First-principles data

We ran r2SCAN molecular dynamics on one impact of a neutral 50 eV Ar atom on uncovered Cu(111) substrate (incident at 75° from the normal, on a line that passes 1.76 Å from Cu at the top and 1.16 Å from Cu at the top, slab at 0 K, depths below the host's highest atom, negative above it) (remark: one trajectory, not a mean) and found that its distance between the projectile and the closest atom at time 26 fs is 3.09 angstrom, its distance between the projectile and the closest atom at time 30.1 fs is 2.86 angstrom, its distance between the projectile and the closest atom at time 59.8 fs is 2.15 angstrom, its distance between the projectile and the closest atom at time 67.6 fs is 1.75 angstrom, its distance between the projectile and the closest atom at time 85.8 fs is 2.24 angstrom and its distance between the projectile and the closest atom at time 115.8 fs is 3.07 angstrom.